DFT results

## RhCu₂Al (space group P4/mmm)
revTPSS results
D(E) averaged from about 0.2 eV below to about 0.2 eV above E_F: 0.242 states/eV per atom
average Fermi velocity: 6.487 10⁵ m/s

## PbC3 (space group P-4m2), on the lattice of GeC3
rev-vdW-DF2 results
D(E) averaged from about 0.2 eV below to about 0.2 eV above E_F: 0.025 states/eV per atom
polycrystalline shear modulus in the Voigt-Reuss-Hill approximation: 137.1 GPa
Hill-averaged Young's modulus: 372.2 GPa
elastic stiffness constant C11: 633.7 GPa
elastic stiffness constant C12: 250.5 GPa
elastic stiffness constant C13: 375.4 GPa

## InBNP (space group P3m1)
DFT (LDA) results
D(E) averaged from about 0.2 eV below to about 0.2 eV above E_F: 0.373 states/eV per atom

## CoAg₂Cu (space group Ama2), ε_[010] = +2%, uniaxial
DFT-PBE results
D(E) averaged from about 0.2 eV below to about 0.2 eV above E_F: 0.742 states/eV per atom
near-E_F spin polarization: -56.79 %
maximum local spin moment: 1.618 μ_B

## WAg (space group Cmmm)
LAK results
D(E) averaged from about 0.2 eV below to about 0.2 eV above E_F: 0.616 states/eV per atom
average Fermi velocity: 6.117 10⁵ m/s

## CsCl-type RuSi (space group Pm-3m)
DFT-r2SCAN results
remark: doubtful
D(E) averaged from about 0.2 eV below to about 0.2 eV above E_F: 0.105 states/eV per atom

## Al₂Se₂Te (space group R3̄m)
r2SCAN+D3(BJ) results
D(E) averaged from about 0.2 eV below to about 0.2 eV above E_F: 0.129 states/eV per atom

## Ti₄C₃N (space group Pm3̄m)
DFT-r2SCAN results
D(E) averaged from about 0.2 eV below to about 0.2 eV above E_F: 0.207 states/eV per atom

## rock-salt InP (space group Fm-3m)
DFT (LDA) results
D(E) averaged from about 0.2 eV below to about 0.2 eV above E_F: 0.533 states/eV per atom
average Fermi velocity: 7.581 10⁵ m/s

## ZnSnSSe (space group Amm2), P = 6 GPa
r2SCAN+rVV10 results
D(E) averaged from about 0.2 eV below to about 0.2 eV above E_F: 0.227 states/eV per atom
average Fermi velocity: 5.397 10⁵ m/s

## rock-salt TiN (space group Fm-3m)
DFT-r2SCAN results
D(E) averaged from about 0.2 eV below to about 0.2 eV above E_F: 0.409 states/eV per atom
average Fermi velocity: 7.301 10⁵ m/s

## Hf4In2CN (space group P-3m1)
DFT-PBEsol results
D(E) averaged from about 0.2 eV below to about 0.2 eV above E_F: 0.349 states/eV per atom

## WMoS6 (space group P4/mmm)
DFT (LDA) results
D(E) averaged from about 0.2 eV below to about 0.2 eV above E_F: 0.604 states/eV per atom

## TiNi (space group Pmma), P = 9 GPa
DFT-PBEsol results
D(E) averaged from about 0.2 eV below to about 0.2 eV above E_F: 1.000 states/eV per atom
average Fermi velocity: 2.841 10⁵ m/s
enthalpy relative to the CsCl-type phase: -39.81 meV atom⁻¹

## Ti₃PdSi₄ (space group Pm), (001) plane strained biaxially by +1%
LAK results
D(E) averaged from about 0.2 eV below to about 0.2 eV above E_F: 0.578 states/eV per atom

## TiZrPTe₂, atomically thin sheet, +4.8% in-plane uniaxial strain perpendicular to the shortest lattice vector
DFT-PBEsol results
D(E) averaged from about 0.2 eV below to about 0.2 eV above E_F: 0.479 states/eV per atom
strain-induced change in total energy: 16.83 meV atom⁻¹
uniaxial stress (tension positive): 4.960 N/m

## Ba2RuTaO6 (space group P4/mmm), +3.6% biaxial strain in the (001) plane, other dimensions held
DFT (LDA) results
D(E) averaged from about 0.2 eV below to about 0.2 eV above E_F: 0.348 states/eV per atom
near-E_F spin polarization: -26.89 %
maximum local spin moment: 0.846 μ_B

## CaMgHf2P4 (space group P4/mmm), +2.25% shear strain between [110] and [001]
DFT-PBE results
remark: doubtful
D(E) averaged from about 0.2 eV below to about 0.2 eV above E_F: 0.236 states/eV per atom

## LuTe₂ (space group P4/nmm)
DFT-PBEsol results
D(E) averaged from about 0.2 eV below to about 0.2 eV above E_F: 0.172 states/eV per atom

## PdPt₃Ge₂Si₂ (space group Pm)
DFT-PBEsol results
D(E) averaged from about 0.2 eV below to about 0.2 eV above E_F: 0.262 states/eV per atom

## W₅Mo (space group Cmmm)
DFT-r2SCAN results
D(E) averaged from about 0.2 eV below to about 0.2 eV above E_F: 0.431 states/eV per atom

## NiCoB₂ (space group Pmn2₁)
DFT-PBEsol results
D(E) averaged from about 0.2 eV below to about 0.2 eV above E_F: 0.453 states/eV per atom

## TaAg (space group P4/nmm), +4.5% shear strain between [110] and [001]
optB88-vdW results
D(E) averaged from about 0.2 eV below to about 0.2 eV above E_F: 0.801 states/eV per atom
average Fermi velocity: 4.143 10⁵ m/s
strain-induced change in total energy: 9.278 meV atom⁻¹
σ_shear: 3.572 GPa

## TiMoAgCu₂ (space group I4mm)
DFT-r2SCAN results
D(E) averaged from about 0.2 eV below to about 0.2 eV above E_F: 0.875 states/eV per atom